First-principles data

- Mg₄Se₃O in Pm3̄m: PET-OMAD-S (machine-learned potential) (remark: doubtful: the cell and its end members may not have kept one structure) energy of mixing from MgO and MgSe in the Fm-3m structure 342.0 meV/atom
- Sr₂MgBN₃ in P4/mmm: DFT (PBEsol) (remark: doubtful) mean electronic relative permittivity 6.724, long-wavelength refractive index (mean over directions) 2.593
- omega-phase Ti, +0.75% axial strain in the [0001] direction: DFT (r2SCAN) mean transverse strain -0.133 %
- β-Bi₂Ti₄O₁₁: hybrid DFT (HSE06) lattice constant a 14.71 Å, lattice constant b 3.760 Å, lattice constant c 10.15 Å, density 6.328 g/cm³, mean distance to the nearest neighbour 1.933 Å, β of the conventional cell 132.8 ° [observed: Bi2Ti4O11 (C2/c): density 6.1 g/cm³ (single crystal, pycnometric)]
- Al₇P₂As₃Sb₂ in R3m, -1.5% isotropic strain within the (101̄0) plane: PET-MAD-S 1.6 (machine-learned potential) volume 23.5 Å³ per atom
- MgCdHgSe₃ in Cm: DFT (PBEsol) formation energy -0.65 eV per atom
- YCuTe₂O₈ in P1̄, fixed YCuW₂O₈ cell: DFT (PBEsol) density of states within about 0.4 eV of the Fermi level 0.217 states/eV per atom
- InGeSb in P63mc: OFR2 formation energy 0.08 eV per atom
- Hf₃VO₈ in Immm: SevenNet-0 (machine-learned potential) (remark: doubtful: the cell and its end members may not have kept one structure) energy of mixing from VO2 and HfO2 in the P42/mnm structure 21.24 meV/atom
- AgInBr₄ in I4̄, pressure: 3 GPa: HISS+SOC computed band gap 3.64 eV
- K₂RbLaI₆ in R3: SevenNet-l3i5 (machine-learned potential) bulk modulus 7 GPa
- Zn₃PCl₃ in Pm: DFT (PBEsol) (remark: without LO-TO splitting) highest zone-center phonon frequency 410 cm⁻¹
- La₄Cu₃Ge in Pmm2: DFT (PBEsol) density 7.053 g/cm³, mean distance to the nearest neighbour 2.808 Å, lattice constant a 4.148 Å, lattice constant b 4.292 Å, lattice constant c 10.83 Å, mean distance from Cu to its 9 nearest neighbours 2.979 Å
- Mg₃Pb₃Se₅Te in P3m1: LAK mean electron effective mass 0.69 electron masses
- NbBSe in R3̄m: HSE06+D3(BJ) (remark: without LO-TO splitting) highest zone-center phonon frequency 726 cm⁻¹
- Cs₂BaCaZnSe₄ in Cm, +1% isotropic strain within the (010) plane: DFT (PBEsol) energy relative to the unstrained cell 0.626 meV/atom, mean in-plane stress, positive in tension 0.281 GPa